Simulation summary

formula & space group & case & method & remark & ideal shear strength (ISS) taken as the first peak in true stress [GPa] \\
\hline
HfC & Fm3̄m & shear plane (111), shear direction [112̄], remaining stresses zero & PBEsol & the same calculation in r2SCAN missed its lab check; in r2SCAN an instability sets in before the peak & 56.4 \\
Fe & Im-3m & in shear on (123) along [11-1], other stresses relaxed & RPBE & the same calculation in PBEsol missed its lab check; functionals differ widely for this metal & 8.49 \\